Calculated properties

RhZnSb in F-43m, (110) surface, 12.8 Å film by r2SCAN meta-GGA → mean distance to the closest neighbouring atom 2.571 Å, extent of the slab's atomic coordinates along the surface normal 10.91 Å, min. internuclear distance 2.498 Å
intermetallic Mg2Pd3Sn(10-10) slab in P-3m1, trigonal, 7.8 Å film by r2SCAN meta-GGA → mean distance to the closest neighbouring atom 2.647 Å, extent of the slab's atomic coordinates along the surface normal 6.362 Å, min. internuclear distance 2.575 Å
intermetallic SrLa4Pt4(100) slab in I4/m, tetragonal, 14.3 Å film by r2SCAN meta-GGA → mean distance to the closest neighbouring atom 2.898 Å, extent of the slab's atomic coordinates along the surface normal 13.20 Å, min. internuclear distance 2.815 Å
intermetallic Hf2V3Fe(10-10) slab in P63/mmc, hexagonal, 8.9 Å film by r2SCAN meta-GGA → mean distance to the closest neighbouring atom 2.575 Å, extent of the slab's atomic coordinates along the surface normal 7.324 Å, min. internuclear distance 2.393 Å
intermetallic NbNiCuAl(110) slab in F-43m, cubic, 4.2 Å film by r2SCAN meta-GGA → mean distance to the closest neighbouring atom 2.490 Å, extent of the slab's atomic coordinates along the surface normal 2.870 Å, min. internuclear distance 2.378 Å
RbLi2F3 in I4/mmm, (100) surface, 3.9 Å film by HSE06 hybrid DFT → mean distance to the closest neighbouring atom 1.964 Å, extent of the slab's atomic coordinates along the surface normal 2.172 Å, min. internuclear distance 1.785 Å
palladium nickel phosphide PdNiP, (100) slab, about 14 Å thick (on the ordered crystal's own axes), with Pt for the outermost Ni by DFT (PBEsol) → mean distance to the closest neighbouring atom 2.263 Å, distance between the outermost atomic planes 13.74 Å, shortest interatomic distance between a substituted site and the remainder of the film 2.256 Å
Pb3Se2Te(110) slab in P2/m, monoclinic, 7.6 Å film by HSE06 hybrid DFT → mean distance to the closest neighbouring atom 2.869 Å, extent of the slab's atomic coordinates along the surface normal 7.154 Å, min. internuclear distance 2.783 Å